DFT results

[optB88-vdW//rev-vdW-DF2] formation of OOH* and H* from H2O2* on the Rh(111) slab with Cp preadsorbed at a surface density of 1.9 nm⁻², slab cell with a surface area of 1.57 nm² (remark: the same calculation in rev-vdW-DF2 missed its lab check on clean surfaces' barriers; any barrier to entering the layer is left out; a reactant or product has no intact minimum; further bonds break past the saddle): saddle-point energy with respect to the gaseous reactant = -0.20 eV
[r²SCAN+rVV10//rev-vdW-DF2] scission of surface-bound HCOOH into surface-bound HCO and OH on Mo(321) predosed with Cl to 7.2 atoms/nm², slab cell with a surface area of 1.11 nm² (remark: the same calculation in rev-vdW-DF2 missed its lab check on clean surfaces' barriers; any barrier to entering the layer is left out): saddle-point energy with respect to the gaseous reactant = -0.87 eV
[RPBE//rev-vdW-DF2] the reaction CH3OH* → CH2OH* + H* on Ru(10-15) precovered with 2.2 tmm per nm², 1.35 nm² cell, tmm: trimethylenemethane (remark: the layer has a lower arrangement that the search missed; the barrier may be far too high, as the path may not begin at the reactant's lowest pose; counts from the reactant's rearranged layer; the top may be too high, as its layer is in a higher form than the reactant's; the search may have missed a lower arrangement of the layer; any barrier to entering the layer is left out): saddle-point energy with respect to the gaseous reactant = 0.49 eV
[r²SCAN+rVV10//rev-vdW-DF2] the reaction SiH3N(CH3)2* → SiH2N(CH3)2* + H* on Si-terminated CoSi2(111) precovered with 4.0 (Cp) per nm², 1.49 nm² cell (remark: the same calculation in rev-vdW-DF2 missed its lab check on clean surfaces' barriers; the layer has a lower arrangement that the search missed; the saddle has no imaginary mode on a rigid slab; the layer rearranges into a higher form than its reference, and a lower one may exist): saddle-point energy with respect to the gaseous reactant = 0.56 eV
[r²SCAN+rVV10//rev-vdW-DF2] the reaction SiH3N(CH3)2* → N(CH3)2* + SiH3* on Si-terminated PtSi(011) (axes b < a < c) precovered with 3.8 PF3 per nm², 1.58 nm² cell (remark: the same calculation in rev-vdW-DF2 missed its lab check on clean surfaces' barriers; the barrier may be far too high, as the path may not begin at the reactant's lowest pose; counts from the reactant's rearranged layer; the top may be too high, as its layer is in a higher form than the reactant's; any barrier to entering the layer is left out): saddle-point energy with respect to the gaseous reactant = -0.58 eV
[optB88-vdW//rev-vdW-DF2] Si2H6* dissociation to 2 SiH3* on TaSi2(10-12) (Si-terminated) with a preadsorbed CH3O coverage of 7.9 nm⁻², slab cell with a surface area of 1.53 nm² (remark: the same calculation in rev-vdW-DF2 missed its lab check on clean surfaces' barriers; the layer has a lower arrangement that the search missed; the surface itself rearranges; counts from the reactant's rearranged layer; the top may be too high, as its layer is in a higher form than the reactant's; the search may have missed a lower arrangement of the layer; may include a further rebuilding of the surface; any barrier to entering the layer is left out): saddle-point energy with respect to the gaseous reactant = 1.76 eV
[rev-vdW-DF2] reaction Al(CH3CH(CH2)CH3)2(EtCp)* → Al(CH3CH(CH2)CH3)2* + (EtCp)* on Al-terminated NiAl(100) (remark: this method missed its lab check; the path may not begin at the reactant's pose; further bonds break past the saddle): saddle-point energy with respect to the gaseous reactant = -2.30 eV
[RPBE//rev-vdW-DF2] reaction Sc(acac)3* → Sc(acac)2* + acac* on Al/Sc-terminated Al3Sc(111) precovered with 3.4 C2H5 per nm², 2.03 nm² cell, acac: acetylacetonate (remark: DFT didn't follow the whole path): saddle-point energy with respect to the gaseous reactant = 3.91 eV, difference in gas-referenced transition-state energy between the covered and clean surfaces (covered − clean) = 2.95 eV
[rev-vdW-DF2] reaction Si2H6* → 2 SiH3* on Si-terminated IrSi(011) (axes b < a < c) precovered with 2.5 CH2CHCH2 per nm², slab cell with a surface area of 1.57 nm² (remark: this method missed its lab check on clean surfaces' barriers; the path may rise further; any barrier to entering the layer is left out; only an estimate, as no saddle converged): saddle-point energy with respect to the gaseous reactant = -0.12 eV
[RPBE//rev-vdW-DF2] the reaction Ir(cod)(Cp)* → Ir(Cp)* + cod* on Ir(111) precovered with 5.6 CO per nm², 1.61 nm² cell, cod: 1,5-cyclooctadiene (remark: the barrier may be too high, as the path starts above the reactants' lowest state; DFT didn't follow the whole path): saddle-point energy with respect to the gaseous reactant = 3.96 eV
[r²SCAN+rVV10//rev-vdW-DF2] reaction Ni(CH2CHCH2)2* → Ni(CH2CHCH2)* + CH2CHCH2* on Ni-terminated δ-Ni2Si(100) (axes b < a < c) precovered with 2.9 N(CH3)2 per nm², slab cell with a surface area of 1.05 nm² (remark: the same calculation in rev-vdW-DF2 missed its lab check on clean surfaces' barriers; the layer rearranges into a higher form than its reference, and a lower one may exist; DFT didn't follow the whole path): saddle-point energy with respect to the gaseous reactant = -1.50 eV
[RPBE//rev-vdW-DF2] reaction C6H6* → cyclo[CCHCHCHCHCH]* + H* on Si-terminated tetragonal WSi2(112) precovered with 14.5 Si per nm², slab cell with a surface area of 1.24 nm² (remark: the search may have missed a lower arrangement of the layer): saddle-point energy with respect to the gaseous reactant = 0.95 eV, difference in gas-referenced transition-state energy between the covered and clean surfaces (covered − clean) = -0.11 eV